First-principles data

[GGA-PBEsol] Ag2S (silver sulfide) in Cmcm, #63, point defect Cl_S, (001)-oriented, in-plane biaxial strain of -2.4%, 1 of 8 sites doped: doped-site bond distance d_avg, averaged over the 5 nearest neighbours = 2.813 angstrom, ΔV/V (per-atom volumes) = 5.255 %